Calculated properties

Compound  Space group  System  Theory  Remark  Result
SrMg₃SiN₄  I4₁/a  La_Sr  r²SCAN with HSE06 band edges  further charges may be stable  unpaired-spin count for q = +1 0.00; unpaired-spin count for q = 0 1
La₄As₂O₃S₆(010)  Iba2  outermost layer half a layer of O, subsurface LaS, from the bulk band edges  HSE  -  ionization potential (IP) 5.71 eV